First-principles data

Calculations on a Zn atom (neighbours O at 1.98, 1.99 and 2.00 Å; H at 1.60 Å; nearest metal Zn at 2.75 Å; 1.6 Å from the defect) at an O vacancy holding one H (charge -1; as H on metal; the missing O was bonded to 1 Ga and 3 Zn; nearest metals Zn at 1.8 Å, Zn at 1.9 Å, Zn at 2.0 Å, Ga at 3.0 Å and In at 3.3 Å) in amorphous InGaZnO4 with r2SCAN ΔSCF (remark: not checked against measurements; a learned potential made the glass; it may ionize in a larger cell; metals trap two of the electrons, and in HSE06 such forms are almost never as stable as charge +1; without the cell's charged background, about 0.2 eV higher per unit of positive charge) yield a ΔBE(Zn 2p) relative to the Zn mean in the defect-free film of 0.16 eV.

Calculations on the band of the Zr-O stretch of OH bonded to Zr (3 modes per cell) on hydroxylated (-111) surface of monoclinic ZrO2 with 2.3 terminal OH/nm², 2.3 bridging OH/nm² and 2.3 H2O/nm² (in-plane cell area of 1.3 nm²) with r2SCAN+rVV10 (remark: not checked against measurements; less sure, as it couples to atoms that were held) yield an out-of-plane IR intensity per cell of 56 km/mol.